[r2SCAN+rVV10] C12H16BN6NaS3 [P-1]: DOS effective mass md* of the conduction band = 5.2 mₑ, effective density of states in the conduction band at 300 K = 2.9e+20 per cm³, E_CB2 − E_CB1 = 0.00 eV, effective mass of holes = 3.9 mₑ, hole DOS effective mass = 7.9 mₑ, effective DOS Nv (T = 300 K) = 5.6e+20 per cm³
[r2SCAN] intermetallic NbMn₄Rh [F4̄3m]: interband imaginary permittivity ε″ at 0.5 eV = 57, interband imaginary permittivity ε″ at 0.75 eV = 61, interband imaginary permittivity ε″ at 1 eV = 56, interband imaginary permittivity ε″ at 1.25 eV = 45, interband imaginary permittivity ε″ at 1.5 eV = 42, interband imaginary permittivity ε″ at 2 eV = 32
[r2SCAN] silver zirconium fluoride Ag₇Zr₆F₃₁ [R3̄]: electron mass m* in the basal (ab) plane = 0.76 mₑ, electron effective mass me* along the c direction = 0.86 mₑ
[r2SCAN+U] lithium indium uranium chloride LiInUCl₆ [P3̄1c]: CBM effective mass = 23.00 mₑ